Calculated properties

Si–O bond cleavage in SiH₃–OSiH₃ (hydrogen silsesquioxane cluster model) by HF with H₃O⁺ in aqueous solution (with 3 extra water molecules treated explicitly, 1 mol L⁻¹ preassembled etchant, via an associative pathway) was studied in B3LYP-D4/C-PCM (remark: this method missed its lab check), where its Gibbs free energy increase at 25 °C between the two points that define the ωB97M-V barrier equals 63.8 kJ mol⁻¹.
Within transition-state theory on optB88-vdW//r2SCAN+rVV10 (no better than guessing on published processes), the initial uptake of RuO4 after the inhibitor hexafluoroacetylacetone (enol) (100 Pa; a layer with a one-molecule gap in each cell wherever it stays) on bare Ru(0001) surface versus a methylated amorphous SiO₂ surface used to model SiOCH, with 2.8 Si-CH₃ and 1.4 OH per nm² (precursor supplied at 10 Pa) (remark: r2SCAN+rVV10 missed its lab check on sticking probabilities; first steps on ideal surfaces, not a film's selectivity; one patch of a glass that a learned potential made; the slab may have a lower form; this approach missed its lab check on selectivity; uptake on Ru(0001) may be too high; uptake on SiOCH may be too low) is found to have a log10(R_Ru(0001)/R_SiOCH) for uptake at 150 °C of 12.0, a log10(R_Ru(0001)/R_SiOCH) for uptake at 250 °C of 10.5 and a log10(R_Ru(0001)/R_SiOCH) for uptake at 350 °C of 9.5.
Within hybrid DFT (HSE06), substitutional germanium on the silicon site in α-quartz silicon dioxide (space group P3₂21, No. 154) (total spin moment of 0 μB in the 0 charge state and 1 μB in the -1 charge state) (remark: the same atoms are lower as another defect; from an extrapolated curve; such values missed their lab check) is found to have a Franck–Condon energy E_FC in final charge state -1, from the ground-state geometry of initial charge state 0 of 2.29 eV.
Within optB88-vdW//r2SCAN+rVV10, the reaction Mo(PhEt)2 → C16H19Mo* + H* (by C-H scission; Mo(PhEt)2 = bis(ethylbenzene)molybdenum) at a full inhibitor layer of aniline (bound by aniline → C6H6N* + ½ H2; 2.6 per nm²), less one molecule per cell, on clean Mo(110) (1.54 nm² supercell) (remark: not checked against measurements; a spectator ligand has slipped on or left its metal; a structure isn't fully relaxed) is found to have a ΔE‡ relative to the separated reactants of -1.26 eV, a shift of the transition-state energy by the inhibitor, inhibited less uninhibited surface, each at its best site of 1.60 eV and a ΔE_r for forming the adsorbed products from the non-interacting reactants of -2.36 eV.
a (100) superlattice of rutile TiO2 and HfO2 (1 and 3 cation planes in turn, stress-free, space group P2, the ideal rutile cell's axes) was studied in DFT (PBEsol) (remark: the same calculation in PBEsol on the r2SCAN+rVV10 structure missed its lab check), where its a-axis high-frequency permittivity ε_∞ equals 4.98, its ε^∞_bb equals 5.02 and its optical dielectric constant along the c axis equals 5.39.
Within scalar-relativistic LDA, the isolated neutral Nb–Ta diatomic system (lowest-energy state found, with respect to the isolated atoms) (remark: not checked against measurements; lacks spin-orbit coupling, which matters here) is found to have a pair potential V(r) at r = 1.1 Å of 122.9 eV, a pair potential V(r) at r = 1.2 Å of 72.18 eV, a pair potential V(r) at r = 1.3 Å of 40.90 eV, a pair potential V(r) at r = 1.4 Å of 21.49 eV, a pair potential V(r) at r = 1.5 Å of 9.593 eV and a pair potential V(r) at r = 1.6 Å of 2.566 eV.
A neutral Al atom on Si's site in chlorine-covered silicon (001) 2×1 surface (2.36 nm² surface cell) was studied in r2SCAN+rVV10, where its mean Al–host bond length with Al in the top atomic layer equals 2.52 Å, its average Al–host bond length for Al in the second atomic layer equals 2.46 Å, its mean length of the Al atom's bonds to the host (in the third atomic layer (between the dimer rows)) equals 2.45 Å, its mean length of the Al atom's bonds to the host (in the third atomic layer (under a dimer row)) equals 2.43 Å, its mean length of the Al atom's bonds to the host (in the fourth atomic layer (between the dimer rows)) equals 2.44 Å and its mean length of the Al atom's bonds to the host (in the fourth atomic layer (under a dimer row)) equals 2.41 Å.
Within r2SCAN ΔSCF on HSE06 geometries, a Hf atom (bonded to 6 O at 1.93 to 2.31 Å; 2.0 Å from the defect's centre; 1.4 Å into the orthorhombic Hf0.5Zr0.5O2 from the interface) at an O vacancy (charge 0; 1.8 Å into the orthorhombic Hf0.5Zr0.5O2 from the interface) in a stack of o-Hf₀.₅Zr₀.₅O₂(100)/a-SiO₂ heterostructure (remark: atoms' shifts narrowly missed their lab check; one small model of the interface; the alloy is an ordered stand-in; the frozen core made Hf's shifts 21% too large in test molecules) is found to have a ΔBE (Hf 4f, same atom, with defect minus without) of -0.63 eV.